DFT results

1. vacancy-mediated diffusion of substitutional Ru paired with a vacancy on the Rh sublattice along the Σ3 (112)[1$\bar{1}$0] symmetric tilt boundary of CsCl-type RhAl: r2SCAN (remark: not checked against measurements) migration barrier (along [1-10]) 3.56 eV, migration barrier (along [11-1]) 4.29 eV, migration barrier in the easiest direction minus the bulk's -0.69 eV, migration barrier in the easiest direction minus the bulk's, plus the segregation energy -0.76 eV
2. zirconium disilicide (Cmcm), titanium diffusion by exchange with a vacancy, substitutional on the Zr site, bound to V_Zr, lattice parameters c < a < b: r2SCAN (remark: not checked against measurements; activation energies built on it missed their lab check) migration barrier (within the (010) plane) 4.96 eV, upper bound on the migration barrier (in all three dimensions) 5.74 eV, top of the highest hop in which the guest moves (above the lowest guest-vacancy pair) 4.96 eV